First-principles data

Si(111), with one Cl on each top Si atom, etch step (*Si)3SiCl + MeOH(g) → (*Si)3Si(OCH3) + HCl(g) (MeOH replacing Cl), 1.15 nm² cell by rev-vdW-DF2//r2SCAN+rVV10 (remark: not checked against measurements) → energy of adsorption before reaction (negative = favourable) -0.19 eV, overall reaction energy (isolated reactants to isolated products) 0.04 eV, reaction energy ΔEr (free reactants to adsorbed products, desorption excluded) -0.12 eV, E_des of the gaseous product 0.16 eV
SiO₂(101) surface (α-cristobalite) bearing 4.9 OH/nm² as single silanols, reaction O-HfCl3* + MeNH2 → O-HfCl2(NHMe)* + HCl (co-reactant's ligand exchange; following O-H* + HfCl4 → O-HfCl3* + HCl; the grafted Hf is bonded to one O and one OH of the surface), in-plane supercell area 1.63 nm² by r2SCAN+rVV10 (remark: not checked against measurements) → ΔE_ads before reaction (negative if bound) -1.36 eV, reaction energy ΔE, separated reactants → separated products 0.90 eV, reaction energy for the lowest-energy site found, between separated reactants and separated products 0.77 eV, E(adsorbed products) − E(separated reactants), before desorption 0.57 eV, energy required to desorb the gaseous product 0.32 eV